Simulation summary

## dicobalt boride (Co2B) (#140), Al_B, substitution level 1/8
PBEsol+DMFT results
maximum PM-phase persistent d-shell moment: 0.508 μ_B
maximum equal-time d-shell moment: 1.514 μ_B

## SnInTi4C2 (#187)
PBEsol+DMFT results
maximum PM-phase persistent d-shell moment: 0.087 μ_B
maximum equal-time d-shell moment: 1.580 μ_B

## Ga3TiO6 (#146)
PBEsol+DMFT results
maximum PM-phase persistent d-shell moment: 0.962 μ_B
maximum equal-time d-shell moment: 1.312 μ_B

## Ca2PdPtO6 (P312)
PBEsol+DMFT results
maximum PM-phase persistent d-shell moment: 0.000 μ_B
maximum equal-time d-shell moment: 1.103 μ_B

## Ti3IrCo2 (P4/mmm)
PBEsol+DMFT results
maximum PM-phase persistent d-shell moment: 0.491 μ_B
maximum equal-time d-shell moment: 1.627 μ_B
quasiparticle mass enhancement factor m*/m_b: 1.555

## KCr5S8 (C2/m), neutral K interstitial, 28-atom cell
PBEsol+DMFT results
remark: not the ground state
maximum PM-phase persistent d-shell moment: 3.145 μ_B
maximum equal-time d-shell moment: 3.358 μ_B

## CuTi6Te2, (10-10) film, film thickness ~12 Å, plane indexed on the ordered lattice, V replacing the outermost Ti atoms
PBEsol+DMFT results
maximum PM-phase persistent d-shell moment: 2.581 μ_B
maximum equal-time d-shell moment: 2.994 μ_B

## VCr2 (I4/mmm)
PBEsol+DMFT results
maximum PM-phase persistent d-shell moment: 0.103 μ_B
maximum equal-time d-shell moment: 1.928 μ_B
quasiparticle mass enhancement factor m*/m_b: 1.206

## Ni2Pt3Co3 (100) surface (#71), d_slab = 3.6 Å
PBEsol+DMFT results
maximum PM-phase persistent d-shell moment: 1.876 μ_B
maximum equal-time d-shell moment: 1.975 μ_B

## Mo2WCr3C6 (#156)
PBEsol+DMFT results
maximum PM-phase persistent d-shell moment: 0.111 μ_B
maximum equal-time d-shell moment: 1.847 μ_B

## cobalt pyroborate (Co2B2O5) (#2), Cd_Co (site 2 of 2), substitution level 1/8
PBEsol+DMFT results
maximum PM-phase persistent d-shell moment: 2.899 μ_B
maximum equal-time d-shell moment: 2.917 μ_B

## Ni2SrP2 (#139)
PBEsol+DMFT results
maximum PM-phase persistent d-shell moment: 0.055 μ_B
maximum equal-time d-shell moment: 1.002 μ_B
quasiparticle mass enhancement factor m*/m_b: 1.189

## L12 Ni3Fe (Pm-3m)
PBEsol+DMFT results
maximum PM-phase persistent d-shell moment: 2.563 μ_B
maximum equal-time d-shell moment: 2.774 μ_B

## MnFeTi3O8 (Cm)
PBEsol+DMFT results
remark: not the ground state
maximum PM-phase persistent d-shell moment: 4.829 μ_B
maximum equal-time d-shell moment: 4.846 μ_B

## AgCo4Hf (#216), N_i (q = 0), supercell of 24 atoms
PBEsol+DMFT results
maximum PM-phase persistent d-shell moment: 0.763 μ_B
maximum equal-time d-shell moment: 1.579 μ_B

## Ni9Ti2Sb (#123), Si_Sb, substitution level 1/4
PBEsol+DMFT results
maximum PM-phase persistent d-shell moment: 0.054 μ_B
maximum equal-time d-shell moment: 1.604 μ_B

## Fe2TbSi2 (#139), v_Tb (q = 0), supercell of 25 atoms
PBEsol+DMFT results
remark: not the ground state
maximum PM-phase persistent d-shell moment: 0.480 μ_B
maximum equal-time d-shell moment: 1.757 μ_B

## CrIn2Se4 (Imma), neutral Cr-on-In antisite (6-fold site), 28-atom cell
PBEsol+DMFT results
maximum PM-phase persistent d-shell moment: 3.856 μ_B
maximum equal-time d-shell moment: 3.995 μ_B

## CoBr2 (P-3m1)
PBEsol+DMFT results
maximum PM-phase persistent d-shell moment: 2.887 μ_B
maximum equal-time d-shell moment: 2.908 μ_B

## Fe2Pt4Pd3 (C2/m), (100) surface, 8.2 Å film
PBEsol+DMFT results
maximum PM-phase persistent d-shell moment: 3.046 μ_B
maximum equal-time d-shell moment: 3.148 μ_B

## CoGdC (#131), Y_Gd, 25% Y doping
PBEsol+DMFT results
maximum PM-phase persistent d-shell moment: 0.605 μ_B
maximum equal-time d-shell moment: 1.523 μ_B

## Co3MnSc2 (#164)
PBEsol+DMFT results
maximum PM-phase persistent d-shell moment: 3.413 μ_B
maximum equal-time d-shell moment: 3.599 μ_B

## ZnNiCoGe (#216), v_Zn (q = 0), supercell of 32 atoms
PBEsol+DMFT results
maximum PM-phase persistent d-shell moment: 0.394 μ_B
maximum equal-time d-shell moment: 1.399 μ_B

## rock-salt chromium(III) nitride, Ga_Cr, substitution level 1/16
PBEsol+DMFT results
remark: not the ground state
maximum PM-phase persistent d-shell moment: 2.661 μ_B
maximum equal-time d-shell moment: 2.912 μ_B

## AlFeSi (#107), Pb_Al, substitution level 1/9
PBEsol+DMFT results
maximum PM-phase persistent d-shell moment: 0.794 μ_B
maximum equal-time d-shell moment: 1.764 μ_B

## Ba3Fe2PbO9 (P-3m1)
PBEsol+DMFT results
maximum PM-phase persistent d-shell moment: 3.811 μ_B
maximum equal-time d-shell moment: 3.966 μ_B

## CaCo4In6 (I-42m)
PBEsol+DMFT results
maximum PM-phase persistent d-shell moment: 0.601 μ_B
maximum equal-time d-shell moment: 1.506 μ_B
quasiparticle mass enhancement factor m*/m_b: 1.857

## perovskite yttrium orthoscandate, Fe_Sc, 25% Fe doping
PBEsol+DMFT results
maximum PM-phase persistent d-shell moment: 4.695 μ_B
maximum equal-time d-shell moment: 4.724 μ_B

## C38-type manganese aluminum germanide, Sb_Al, substitution level 1/8
PBEsol+DMFT results
maximum PM-phase persistent d-shell moment: 2.383 μ_B
maximum equal-time d-shell moment: 2.862 μ_B

## rhombohedral chromic chloride (#148)
PBEsol+DMFT results
maximum PM-phase persistent d-shell moment: 3.047 μ_B
maximum equal-time d-shell moment: 3.211 μ_B

## Ti3W3Al2C4 (P3m1), Mo substituting for Ti (site 3 of 3), 16.7% Mo
PBEsol+DMFT results
maximum PM-phase persistent d-shell moment: 0.093 μ_B
maximum equal-time d-shell moment: 1.724 μ_B

## ZnNbSc2 (110) surface (#123), d_slab = 4.3 Å
PBEsol+DMFT results
maximum PM-phase persistent d-shell moment: 0.171 μ_B
maximum equal-time d-shell moment: 1.821 μ_B
quasiparticle mass enhancement factor m*/m_b: 1.056